Computed values

According to HISS + one-dimensional multiphonon theory with HSE06 coupling, the Ir_Al defect in alpha-Al2O3 (R-3c) (net spin 2 μB at charge +2 and 1 μB at charge +1) (remark: from an extrapolated curve; such values missed their lab check badly, and real capture can be far faster) has a direct MPE hole capture cross section at 300 K (initial charge +1) of 1.5e-19 cm². At the DD-r2SCAN level, v_N-Si_N in beta-Si3N4 (on the N site with 3 Si neighbours at a mean 1.73 Å and the N site with 3 Si neighbours at a mean 1.74 Å, net spin 0 μB at charge +2 and 1 μB at charge +1, in a metastable form at charge +2) (remark: from an extrapolated curve; such barriers missed their lab check, and real ones can be far lower) shows a classical barrier to hole trapping by the defect in charge state +1, from configuration-coordinate curves of 0.26 eV. According to r2SCAN with HSE06 band edges, the Au_i defect in bixbyite In2O3 (in the growth that favours it most, with chemical potentials relative to the elements of 0 eV for Au) (remark: a lower state may be missing; the defect may not keep this charge in a larger cell; an unsure finite-size correction; not checked against measurements) has a formation energy at the VBM for charge state +5 of 0.19 eV. At the r2SCAN+rVV10 level, zincblende GaN with 16.7% In cation substitution (stress-free, one quasi-random Ga40In8N48 cell) (remark: not checked against measurements) shows a lattice constant a of 4.570 Å. According to r2SCAN meta-GGA, an O atom (bonded to 2 In and 1 Ga; 3.62 Å from the defect) at an O vacancy holding one H (charge +1; as H on metal; the missing O was bonded to 2 In and 1 Zn; nearest metals In at 2.0 Å, In at 2.2 Å, Zn at 2.6 Å, Ga at 3.4 Å and Ga at 3.6 Å) in glassy InGaZnO4 (remark: not checked against measurements; a learned potential made the glass; includes a lasting rearrangement of the glass; without the cell's charged background, about 0.2 eV higher per unit of positive charge; with the core hole its sign may differ) has a ΔEB(O 1s, initial state) with respect to the pristine-film O average of 0.10 eV and an O 1s binding energy shift without final-state effects, relative to the same atom in the absence of the defect of 0.11 eV. According to r2SCAN meta-GGA, wurtzite Al0.75Sc0.25N with B on 8.33% of the cation sites ((0001) film at +3% biaxial strain, one quasi-random Al32Sc12B4N48 cell) (remark: not checked against measurements) has a c-axis longitudinal speed of sound under open-circuit conditions of 8.90 km/s. According to r2SCAN+rVV10, acetylacetone (enol) adsorbed on Si(100)-(2×1), with one NH2 and one H on each dimer, and every NH2 on the same side of the row (coverage 0.85 per nm², reacted: 1 of its O on 1 Si, 1 of its C on 1 Si, inserted into a surface bond, and in the surface 1 Si-Si bond opened) (remark: not checked against measurements; other products may be lower) has a reactive adsorption energy from the gas (negative if exothermic) of -1.10 eV. According to LAK on r2SCAN geometries, InAs (F-43m) with Y on 6.25% of the In sites (1.1×10²¹ cm⁻³) (periodic array of neutral dopants, at the undoped r2SCAN+rVV10 lattice, no spin-orbit coupling) (remark: not checked against measurements) has a free-carrier-to-dopant ratio n_free/N_dop (carriers in host bands) of 0.00. According to rev-vdW-DF2//r2SCAN+rVV10, the reaction O(surface) + 2 HF(g) → 2 F(surface) + H2O(g) on (-111) surface of monoclinic HfO2, bare at first, after ligand exchange of 10.7 O per nm² at a ratio of 2 F per O (1.31 nm² cell) (remark: not checked against measurements; a rebuilt layer, which a real surface needn't reach) has a cumulative average reaction energy up to this coverage, starting from zero of -1.44 eV and a mean energy of reaction for raising the coverage from 6.9 per nm² to this value of -1.08 eV. At the DFT (PBEsol) level, a supported Pd_3 cluster on bare TiN(100) (unreacted with the surface) (remark: the same calculation in r2SCAN+rVV10 missed its lab check) shows an energy of the heaped or upright form less the flat-lying form of 0.23 eV. At the a collision-limit estimate on ωB97M-V//PBE0-D3(BJ) level, the gas-phase reaction Te(SiMe3)2 → Te(SiMe3) + SiMe3 (remark: not checked against measurements; spin-orbit coupling is treated only roughly) shows an upper-limit estimate of log10(k∞ / s⁻¹) at T = 200 °C of -12.4, an upper-limit estimate of log10(k∞ / s⁻¹) at T = 300 °C of -6.8 and an upper-limit estimate of log10(k∞ / s⁻¹) at T = 400 °C of -2.9. At the DD-PBE0 on HSE06 geometries level, N on C's site next to interstitial H in C (Fd-3m) (charge +1, spin 1/2, about C3v symmetry, nucleus: C with 4 C at 1.51 to 1.55 Å, 4.3 Å from the atom with the most spin, mean of 3 alike) shows an A_iso(¹³C) of 5.25 MHz, a dipolar ¹³C hyperfine coupling constant T (A∥ = a_iso + 2T) of 0.83 MHz and an integrated spin magnetization in the atom's Voronoi volume of 0.005 electrons. According to HSE06+D3(BJ)//r2SCAN+rVV10, Mo6 cluster on defective freestanding 1L-MoS2, with 1 of every 16 top-face S atoms missing (lowest form found, unreacted with the surface) (remark: the same calculation in r2SCAN+rVV10 missed its lab check; each separated part has a vacancy of its own; the program warned about an electronic state) has a per-atom dissociation energy of the supported cluster into isolated adatoms of -0.43 eV. At the rev-vdW-DF2 level, a 5-layer stack of WS2 in AbA BcB AbA BcB AbA stacking (sites lettered from the bottom, anions in capitals) (remark: not checked against measurements) shows an in-plane lattice constant held at the single-layer value of 3.170 Å, an interlayer binding energy per van der Waals gap of 22.55 meV/Å^2, a ΔV (top vacuum − bottom vacuum) of 0.0 mV and an OOP 2D polarization (positive when pointing up) of 0.000 pC/m. At the HSE06 hybrid DFT level, substitutional defect Sb_Se in an unsupported 2H-WSe2 sheet one monolayer thick (remark: such values missed their lab check) shows a charge-state transition level (0/+) referenced to the VBM of -0.17 eV, a charge-state transition level (0/+) under the CBM of 2.25 eV, an ε(+1/0) − E_vac of -5.65 eV, a charge-state transition level (-/0) referenced to the VBM of 0.66 eV, a charge-state transition level (-/0) under the CBM of 1.41 eV and an ε(0/-1) − E_vac of -4.81 eV. According to HSE06 on r2SCAN geometries, a Ga atom (bonded to 5 O at 1.90 to 2.07 Å) in In-Ga-Zn oxide (amorphous, 1:3:2 metal atomic ratio) (defect-free, quenched sample 1) (remark: such values missed their lab check; a learned potential made the glass) has a gallium-71 quadrupolar coupling C_Q of 20.1 MHz. At the rev-vdW-DF2 level, atomic H adsorbed on Co/Si-terminated CoSi(100) precovered with 8.5 Cl per nm² (1.17 nm² cell) (remark: this method missed its lab check on clean surfaces; the surface itself rearranges) shows a ΔE_form, H2(g) reference of -0.09 eV and a change in E_ads with respect to the pristine surface (positive = less strongly bound) of 0.13 eV. At the rev-vdW-DF2 level, CH3CHCH2/RuSi(110) (CsCl-type, Ru/Si-terminated) (remark: this method missed its lab check) shows an adsorption energy ΔE_ads (exothermic negative) of -0.93 eV and a ΔE_form (ref. CH4(g) and H2(g)) of 1.90 eV. At the transition-state theory on rev-vdW-DF2//r2SCAN+rVV10 level, tricarbonyl(trimethylenemethane)ruthenium adsorbed on a full inhibitor layer of butanethiol (bound by BuSH → C4H9S* + ½ H2; 5.7 per nm²) on clean (0001) surface of ruthenium (1.57 nm² cell, gas at 10 Pa) (remark: not checked against measurements; with estimated vibrations) shows a log10(equilibrium coverage) of the molecularly adsorbed species at 250 °C, as a fraction of sites and with reactions neglected of -11.5. According to ωB97M-V//r2SCAN+rVV10, the reaction Hf(OtBu)4 → Hf(OtBu)3* + OtBu* (Hf(OtBu)4 = tetrakis(tert-butoxo)hafnium) on non-crystalline Ta2O5 with 4.7 surface OH groups per square nanometer (1.27 nm² cell) (remark: not checked against measurements; one patch of a glass that a learned potential made; the slab has a lower form) has a ΔE, separated reactants → adsorbed products of -2.34 eV. According to r2SCAN meta-GGA, v_O-v_Al in rhombohedral LaAlO3 (charge -1) (remark: such values missed their lab check) has an initial-state O 1s core-level binding energy shift relative to the pristine crystal, averaged over 3 atoms at 2.2 Å from the defect center (lower value of 2 inequivalent site types at that distance) of -0.76 eV, an initial-state ΔEB(O 1s) w.r.t. perfect crystal (one atom at r = 2.2 Å from defect center, higher-valued of 2 site types at this r) of -0.70 eV, an initial-state shift in O 1s core-electron binding energy (ΔCEBE) from its perfect-crystal value, for a single atom 3.0 Å from the defect center of -0.71 eV, an initial-state O 1s core-level binding energy shift relative to the pristine crystal, averaged over 2 atoms at 3.2 Å from the defect center (lower value of 2 inequivalent site types at that distance) of 0.23 eV, an initial-state ΔEB(O 1s) w.r.t. perfect crystal (one atom at r = 3.2 Å from defect center, higher-valued of 2 site types at this r) of 0.31 eV and an initial-state shift in O 1s core-electron binding energy (ΔCEBE) from its perfect-crystal value, for a single atom 3.3 Å from the defect center of 0.29 eV. When GaN (P63mc) is measured, the defect level above the valence band is 1.8 eV (for Mn, acceptor ionization energy) and the defect level below the conduction band is 1.9 eV (film, for Mn, acceptor, optical threshold, approximate, optical absorption). According to r2SCAN with HSE06 band edges, the Mn_Ga defect in GaN (remark: less sure for a partly filled d or f shell; the host's gap may be too narrow; this method missed its lab check) has a charge-state transition level (+/2+) referenced to the VBM of 0.92 eV, a charge-state transition level (+/2+) under the CBM of 2.29 eV, a charge-state transition level (0/+) referenced to the VBM of 1.36 eV, a charge-state transition level (0/+) under the CBM of 1.85 eV, a charge-state transition level (-/0) referenced to the VBM of 1.96 eV and a charge-state transition level (-/0) under the CBM of 1.26 eV. At the HSE06 hybrid DFT level, a Si atom (bonded to 2 O at 1.62 to 1.65 Å, 1 Si at 2.37 Å and 1 Ge at 2.43 Å; 1.0 Å into the Si0.75Ge0.25 from the interface) in a stack of SiO2 on fully relaxed (001) Si0.75Ge0.25 (remark: one small model of the interface; the alloy is an ordered stand-in) shows a ground-state intrinsic atomic orbital (IAO) charge on the silicon atom of 1.09 e. At the LAK on r2SCAN geometries level, a metal with a share of the trapped electrons at interstitial H (charge -1; with two electrons trapped on metals) in In-Ga-Zn oxide (amorphous, 1:3:6 metal atomic ratio) (remark: such values missed their lab check; a learned potential made the glass; some sites may ionize in a larger cell; some sites include a lasting rearrangement of the glass; most sites are probably less stable than at charge +1) shows an arithmetic mean of the unsigned ⁶⁷Zn quadrupole couplings C_Q (eQV_zz/h) at 10 such zinc sites of 21.4 MHz, a lowest absolute value of C_Q(⁶⁷Zn) across 10 Zn-occupied sites of 11.4 MHz, a highest absolute value of C_Q(⁶⁷Zn) across 10 Zn-occupied sites of 42.1 MHz and a 1σ spread in the magnitude of C_Q(⁶⁷Zn) across 10 Zn sites of 9.2 MHz. At the PBEsol on HSE06 geometries level, a Si dangling bond (backed by three Si) (charge +1; 1.3 Å into the Si from the Si/SiO2 interface at the channel's upper face; nearest its centre are Si at 0.0 Å, Si at 2.3 Å and Si at 2.3 Å) in a stack of HfO2/nitrided SiO2 on Si(001) (remark: atoms' shifts narrowly missed their lab check; one small model of the interface) shows a defect-induced chemical shift of the silicon 2p binding energy (initial state, one atom, higher-valued of 2 environments at 3.7 Å from the defect centre) of 0.25 eV, an initial-state Si 2p binding energy shift due to the defect, for a single atom 3.8 Å from the defect centre of 0.29 eV, an initial-state Si 2p binding energy shift due to the defect, for a single atom 4.0 Å from the defect centre of 0.36 eV and a defect-induced ΔEB(Si 2p) (initial state, averaged over 2 atoms 4.1 Å from the defect center) of 0.24 eV. At the optB88-vdW//r2SCAN+rVV10 level, TiCl4 adsorbed on a full inhibitor layer of bis(dimethylamino)dimethylsilane (bound by SiMe2(NMe2)2 + H* → SiC4H12N* + C2H7N; 2.0 per nm²) on non-crystalline TiO2 with 4.1 surface OH groups per square nanometer (1.46 nm² cell) (remark: not checked against measurements; one patch of a glass that a learned potential made) shows an adsorption energy for molecular (undissociated) adsorption, negative if favourable of -0.74 eV. At the ωB97M-V/SMD//B3LYP-D4 level, Si–Ge bond cleavage in SiH(GeH3)(SiH3)-GeH3 (a cluster model of SiGe) by OH⁻ in aqueous solution (3 further explicit waters, etchant at 1 mol/L, direct path with no adduct) (remark: this method missed its lab check; ωB97M-V's barriers for Ge and SiGe are far above those from measured etch rates) shows an activation free energy at 25 °C (largest rise from the reactants or any earlier minimum) of 66.3 kJ/mol, a log10(k_Eyring/s⁻¹) per bond at 25 °C with 1 mol/L etchant of 1.2 and a base-10 logarithm of the second-order rate constant per bond in L/(mol·s) from the Eyring equation at 25 °C and infinite dilution of 1.2. According to transition-state theory on r2SCAN+rVV10, Al/Al(100), single adatom at a close-packed step (remark: this method missed its lab check on barriers) has a step-down hop rate per path at 25 °C of 0.037 s⁻¹, a step-down hop rate per path at 100 °C of 27 s⁻¹, a step-down hop rate per path at 250 °C of 50000 s⁻¹ and a step-down hop rate per path at 400 °C of 3.3e+06 s⁻¹. At the LAK on r2SCAN geometries level, InP (F-43m) with 6.25% of the In atoms replaced by Sn (1.2×10²¹ cm⁻³) (periodic array of neutral dopants, at the undoped r2SCAN+rVV10 lattice, no spin-orbit coupling) (remark: not checked against measurements; its carriers are neither clearly free nor bound) shows a tin character of the conduction band edge of 7.9 % and a minority-minus-majority spin splitting of the conduction band minimum (CBM) of 0.148 eV. At the PBEsol (partly with r2SCAN force constants) + T-matrix and Boltzmann transport level, the O vacancy in monoclinic Ga2O3 (fourfold O site, neutral, 1e20 defects/cm³, axes b < c < a) (remark: the same calculation in r2SCAN missed its lab check; a lower structure may have been missed; this charge state may not be the stable one) shows a lattice contribution to the thermal conductivity parallel to a at 300 K of 10.4 W/m·K, a lattice contribution to the thermal conductivity along [010] at 300 K of 17.2 W/m·K and a κph (⊥ ab, T = 300 K) of 14.0 W/m·K. At the CCSD(T)//PBE0-D3(BJ) level, the gas-phase reaction SeMe(NHtBu) → SeMe + NHtBu (remark: not checked against measurements) shows a bond dissociation energy at 298 K (as an enthalpy) of 228.4 kJ/mol. At the DFT-LDA level, P42/nmc-phase ZrO2 whose cation sites are 3.12% Mg and whose O sites are 1.56% vacant, the vacancies compensating the dopant (stress-free, one quasi-random Zr31MgO63 cell) (remark: not checked against measurements) shows a mean high-frequency relative permittivity of 5.51.